DFT results

## rhombohedral Bi2 O6 Sc1 Y1 (R3, #146)
MACE-MPA-0 (machine-learned potential) results
elastic stiffness c44: 49.37 GPa
ν_VRH: 0.344
polycrystalline longitudinal elastic wave velocity vl: 5.132 km/s
transverse acoustic velocity vT in polycrystalline form: 2.501 km/s
elastic Debye temperature θD: 337.6 K

## trigonal Hf1 Mo1 N3 Ti1 (P3m1, #156)
PET-OMAD-S (machine-learned potential) results
elastic stiffness c44: 158.8 GPa
ν_VRH: 0.364
polycrystalline longitudinal elastic wave velocity vl: 5.997 km/s
transverse acoustic velocity vT in polycrystalline form: 2.771 km/s
elastic Debye temperature θD: 427.9 K

## SnSi4Ge5 (I-4)
PET-MAD-S 1.6 (machine-learned potential) results
elastic stiffness c44: 52.62 GPa
ν_VRH: 0.253
Vickers hardness HV from an empirical formula: 6.437 GPa
polycrystalline longitudinal elastic wave velocity vl: 5.438 km/s
transverse acoustic velocity vT in polycrystalline form: 3.128 km/s
elastic Debye temperature θD: 365.6 K

## cubic Cd3 Na2 Te4 (P-43m, #215)
AM05 results
elastic stiffness c44: 8.07 GPa

## In2PAs (P-4m2)
PBE results
remark: doubtful
elastic stiffness c44: 33.87 GPa
ν_VRH: 0.295
Vickers hardness HV from an empirical formula: 3.837 GPa
polycrystalline longitudinal elastic wave velocity vl: 4.210 km/s
transverse acoustic velocity vT in polycrystalline form: 2.271 km/s
elastic Debye temperature θD: 247.7 K

## wurtzite MgO (P63mc)
rigid-ion Morse (force field) results
elastic stiffness c44: 40.75 GPa
ν_VRH: 0.388
polycrystalline longitudinal elastic wave velocity vl: 7.415 km/s
transverse acoustic velocity vT in polycrystalline form: 3.178 km/s
elastic Debye temperature θD: 466.3 K
expt.: MgO (Fm-3m): Debye temperature = 940 K (from elastic constants, low-temperature limit); MgO (rock salt, Fm-3m): Poisson's ratio = 0.185 (300 K, Hill average of single-crystal constants, ultrasonic pulse), longitudinal speed of sound = 9.67 km/s (300 K, Hill average of single-crystal constants, ultrasonic pulse), transverse speed of sound = 6.039 km/s (293 K, Hill average of single-crystal constants, resonance)

## Ca2TiZrO6 (P4/mmm)
SevenNet-l3i5 (machine-learned potential) results
elastic stiffness c44: 69.11 GPa
ν_VRH: 0.278
polycrystalline longitudinal elastic wave velocity vl: 8.403 km/s
transverse acoustic velocity vT in polycrystalline form: 4.660 km/s
elastic Debye temperature θD: 655.8 K

## Ga5AlAs3Sb3 (R3)
PET-OMat-S (machine-learned potential) results
elastic stiffness c44: 24.76 GPa
ν_VRH: 0.248
Vickers hardness HV from an empirical formula: 4.495 GPa
polycrystalline longitudinal elastic wave velocity vl: 4.233 km/s
transverse acoustic velocity vT in polycrystalline form: 2.451 km/s
elastic Debye temperature θD: 270.1 K

## rhombohedral Ga1 Lu1 O3 (R3, #146), cell parameters taken from GaScO3
PET-MAD-S 1.6 (machine-learned potential) results
elastic stiffness c44: 51.35 GPa

## rhombohedral ordered Cd0.6Hg0.4S0.6Se0.4 (R3m, #160)
PBEsol+D3 results
elastic stiffness c44: 11.76 GPa
ν_VRH: 0.410
polycrystalline longitudinal elastic wave velocity vl: 3.730 km/s
transverse acoustic velocity vT in polycrystalline form: 1.455 km/s
elastic Debye temperature θD: 167.4 K

## Co9Cu5 (P3m1)
EAM (force field) results
elastic stiffness c44: 52.63 GPa

## tetragonal Lu1 Rb1 Te2 (I4/mcm, #140)
SevenNet-0 (machine-learned potential) results
elastic stiffness c44: 4.15 GPa
ν_VRH: 0.301
polycrystalline longitudinal elastic wave velocity vl: 1.945 km/s
transverse acoustic velocity vT in polycrystalline form: 1.038 km/s
elastic Debye temperature θD: 100.1 K